First-principles data

Within rev-vdW-DF2, the transition state for diffusion of P into the Si/Ti-terminated TiSi(210) surface (axes b < c < a, 1.0 P atoms/nm², between its most stable site up to 2.15 Å deep and that 2.15 to 4.3 Å deep) (remark: the saddle leads to a state with a displaced host atom) is found to have a z(P) − z(top atoms of clean surface) of -3.69 Å, a nearest P–Ti separation of 2.23 Å, a nearest P–Si separation of 2.39 Å and an atoms-in-molecules (AIM) charge of phosphorus of -1.27 e.
atomic phosphorus on the Si-terminated (112) face of tetragonal WSi$_{2}$ (1.2 P atoms per nm², energetically preferred site) was studied in rev-vdW-DF2, where its z(P) − z(top atoms of clean surface) equals 1.09 Å, its nearest P–Si separation equals 2.20 Å, its nearest P–W separation equals 2.61 Å and its atoms-in-molecules (AIM) charge of phosphorus equals -0.99 e.